Computed values

1. Li₅NCl₂ (space group R3̄m, No. 166), (112̄0) facet, t_film = 3.6 Å: r2SCAN nearest-neighbor distance averaged over all atoms 2.048 Å, film thickness (nucleus to nucleus) 2.116 Å, min. internuclear distance 1.877 Å
2. TiWO₅ (space group Pmn2₁, No. 31), (1 0 0) facet, t_film = 9.5 Å: PBE nearest-neighbor distance averaged over all atoms 1.786 Å, film thickness (nucleus to nucleus) 8.530 Å, min. internuclear distance 1.683 Å
3. ordered Si₁.₅Ge₀.₅C (space group Cc, No. 9), (0 1 0) facet, t_film = 5.0 Å: PBEsol nearest-neighbor distance averaged over all atoms 1.939 Å, film thickness (nucleus to nucleus) 4.831 Å, min. internuclear distance 1.809 Å
4. alpha-tungsten silicide, (1 1 0) facet, t_film = 11.3 Å: PBEsol nearest-neighbor distance averaged over all atoms 2.536 Å, film thickness (nucleus to nucleus) 9.143 Å, min. internuclear distance 2.495 Å
5. hcp palladium (space group P6₃/mmc, No. 194), (101̄0) facet, t_film = 19.2 Å: PBE nearest-neighbor distance averaged over all atoms 2.739 Å, film thickness (nucleus to nucleus) 17.16 Å, min. internuclear distance 2.713 Å
6. Co₂FeAl (space group Fm3̄m, No. 225), (1 1 0) facet, t_film = 6.0 Å: PBEsol nearest-neighbor distance averaged over all atoms 2.393 Å, film thickness (nucleus to nucleus) 4.232 Å, min. internuclear distance 2.372 Å
7. TaZrN, (100) film, about 8 Å thick, with Nb for the outermost Zr: PBEsol nearest-neighbor distance averaged over all atoms 2.114 Å, out-of-plane distance between the outermost atoms 6.128 Å, distance from a substituent to the closest unsubstituted atom of the slab 2.008 Å
8. orthorhombic GeS (space group Pnma), sheet, 3 layers: rev-vdW-DF2 nearest-neighbor distance averaged over all atoms 2.446 Å, out-of-plane distance between the outermost atoms 13.15 Å, avg. interlayer spacing 5.266 Å
9. MgTiB₄ (space group P6/mmm, No. 191), (112̄0) facet, t_film = 7.5 Å: LDA nearest-neighbor distance averaged over all atoms 1.900 Å, film thickness (nucleus to nucleus) 6.414 Å, min. internuclear distance 1.588 Å
10. Ta2NbGe6 (space group C222), (001) surface, 6.8 Å film: PBE nearest-neighbor distance averaged over all atoms 2.658 Å, film thickness (nucleus to nucleus) 4.899 Å, min. internuclear distance 2.588 Å
11. metallic silver, (111)-oriented slab, t ≈ 9 Å, outermost Ag atoms replaced with Pd: PBEsol nearest-neighbor distance averaged over all atoms 2.762 Å, out-of-plane distance between the outermost atoms 6.747 Å, distance from a substituent to the closest unsubstituted atom of the slab 2.762 Å
12. titanium (space group Fm3̄m, No. 225), (1 1 0) facet, t_film = 5.7 Å: PBEsol nearest-neighbor distance averaged over all atoms 2.694 Å, film thickness (nucleus to nucleus) 4.045 Å, min. internuclear distance 2.694 Å
13. MgCdZn2O4 (space group P3m1), (11-20) surface, 8.3 Å film: PBEsol nearest-neighbor distance averaged over all atoms 1.953 Å, film thickness (nucleus to nucleus) 7.298 Å, min. internuclear distance 1.851 Å
14. D023-ZrGa₃, (1 0 0) facet, t_film = 10.0 Å: PBE nearest-neighbor distance averaged over all atoms 2.752 Å, film thickness (nucleus to nucleus) 8.480 Å, min. internuclear distance 2.609 Å
15. ordered Sc₀.₇₅In₀.₂₅N (space group P4/mmm, No. 123), (1 1 0) facet, t_film = 9.1 Å: PBE nearest-neighbor distance averaged over all atoms 2.207 Å, film thickness (nucleus to nucleus) 7.013 Å, min. internuclear distance 2.165 Å
16. gallium monoselenide (space group P6̄m2, No. 187), nanosheet, 3 monolayers: PBE+D3(BJ) nearest-neighbor distance averaged over all atoms 2.468 Å, out-of-plane distance between the outermost atoms 20.71 Å, avg. interlayer spacing 7.944 Å